crystal  system  theory  remark  initial-state O 1s core-level binding energy shift relative to the O average in the defect-free film [eV]  ΔEB(O 1s, initial state) with respect to the same site in the defect-free cell [eV]
InGaZnO4 quenched into the amorphous state at 270 K ps⁻¹  O atom (bonded to 3 Ga; 3.01 Å from the defect) at an O vacancy (charge 0; the missing O was bonded to 1 In, 2 Ga and 1 Zn; nearest metals In at 1.2 Å, Ga at 1.7 Å, Ga at 2.3 Å, Zn at 2.6 Å and In at 3.6 Å)  r2SCAN  not checked against measurements; a learned potential made the glass; with the core hole its sign may differ  0.13  -0.07